Computed values

crystal  system  theory  remark  energy relative to the antipolar Pbca film [meV per formula unit]
charge-compensated Al-doped tetragonal ZrO2 (P42/nmc) with Al on 12.5% of cation sites and vacancies on 3.12% of O sites  clamped to the polar phase's (111) plane at -2% biaxial strain, in its own lowest orientation, one quasi-random Zr28Al4O62 cell  LDA  the same calculation in r2SCAN+rVV10 missed its lab check; the tetragonal cell is distorted, and is tetragonal only on average  -79.6